Calculations on SrCu2SiSe4 [I-42m] with MACE-MPA-0 (machine-learned potential) yield an elastic constant C44 of 14.19 GPa, a Poisson's ratio (Hill average) of 0.362, a longitudinal speed of sound in a polycrystal of 3.550 km/s, a transverse speed of sound in a polycrystal of 1.653 km/s and an elastic Debye temperature of 195.0 K.